We ran HISS on interstitial H near the interface of HfO2/SiO2 on Si0.75Ge0.25(001) strained to Si (0.7 Å into the amorphous SiO2 from interface 4, the lower (001) face of Si0.75Ge0.25 against SiO2, bonded to 1 O at charge +1, bonded to 1 Si at charge -1) (remark: one site in one model; not converged with the cell's size; its depth differs with its charge; the same calculation in HSE06 missed its lab check) and found that its transition level above valence band of Si0.75Ge0.25 (+1/-1) is 0.30 eV.

When cyclo[CH(SiH)CHCHCHCH]* -> (Cp)* + SiH* on Co/Si-terminated CoSi(100) is calculated with rev-vdW-DF2 (remark: this method missed its lab check), the activation barrier from the adsorbed reactant is 0.78 eV.

When Ti at the Ru(0001)/O-terminated α-quartz SiO2(0001) coincidence interface (site of lowest segregation energy, one solute atom per 0.82 nm², near-coincidence match of 13:4 surface cells, in-plane rotation 13.9°, misfit accommodated by straining SiO2 -0.9% and -0.9%) is calculated with DFT (r2SCAN) (remark: an idealized interface, with no sites tried inside the SiO2; a lower, rearranged form isn't counted), the shortest Ti-O distance from the solute is 1.95 Å, the Bader charge of the Ti solute is 1.90 e and the Voronoi volume of the Ti solute is 13.1 Å³.

When the elementary step acacH* → acac* + H* on the (211) surface of rhodium (Hacac: acetylacetone (enol), acac: acetylacetonate) is calculated with rev-vdW-DF2 (remark: this method missed its lab check), the activation barrier from the adsorbed reactant is 0.73 eV and the energy of the transition state relative to the gas-phase reactant is -1.28 eV.

When the gas-phase dissociative electron attachment e⁻ + IrMe3 → IrMe2⁻ + CH3 is calculated with PBE0-D3(BJ)//ωB97X-D3(BJ) (remark: not checked against measurements; a ground state's spin is unsure), the thermochemical threshold energy at 0 K is 1.74 eV.

When the Σ51 (117)[1-10] symmetric tilt grain boundary in CsCl-type NiAl is calculated with DFT (r2SCAN), the shortest Al-Al distance is 2.54 Å, the shortest Al-Ni distance is 2.32 Å and the shortest Ni-Ni distance is 2.50 Å.

When gaseous ZnMe(OH)⁻ (doublet, anion of: hydroxo(methyl)zinc) is calculated with ωB97X-D3(BJ) (remark: more diffuse functions might bind the anion more; the ion is at best metastable), the zero-point energy is 1.277 eV and the highest harmonic wavenumber is 3889 cm-1.

When interstitial Ti in monoclinic HfO2 (P21/c) (in its lowest form at each charge) is calculated with hybrid DFT (HSE06) (remark: the supercell may bias an open shell's anisotropy; not checked against measurements), the change in formation energy at a hydrostatic volume change of -1.5% (charge +3, Fermi level at the valence band top) is 144 meV, the change in formation energy at a hydrostatic volume change of +1.5% (charge +3, Fermi level at the valence band top) is -198 meV, the change in formation energy at -2% biaxial strain in the (001) plane (charge +3, Fermi level at the valence band top) is 133 meV, the change in formation energy at +2% biaxial strain in the (001) plane (charge +3, Fermi level at the valence band top) is -311 meV, the change in formation energy at -1% strain under uniaxial stress along [100] (charge +3, Fermi level at the valence band top) is -58 meV and the change in formation energy at +1% strain under uniaxial stress along [100] (charge +3, Fermi level at the valence band top) is 36 meV.